Calculated properties

Task: estimate the LC-ωPBE-D3(BJ)/SMD//B3LYP-D4 with no outer waters result for the aqueous conversion of [Ru(HO2)(H2O)5]³⁺ (octahedral, triplet, ligand bound by 1 O, protonated at O) to [Ru(HO2)(H2O)5]³⁺ (octahedral, singlet, ligand bound by 1 O, protonated at O) (ligand, in any protonation state: peroxide) (remark: not checked against measurements; a structure keeps a stray imaginary mode; a ligand is largely a radical, so the oxidation state is only formal).
Answer: standard ΔG at 25 °C 42.0 kJ/mol

Task: estimate the ωB97M-V/SMD//B3LYP-D4 with no outer waters result for the aqueous conversion of [Hf(C3H2O4)2(H2O)3] (distorted pentagonal bipyramidal, singlet, ligand bound by 4 carboxyl O) to [Hf(C3H2O4)(C3H3O4)(OH)(H2O)2] (pentagonal bipyramidal, singlet, ligand bound by 4 carboxyl O, protonated at carboxyl O) (balanced by liquid water; ligand, in any protonation state: malonate) (remark: not checked against measurements).
Answer: standard ΔG at 25 °C 4.1 kJ/mol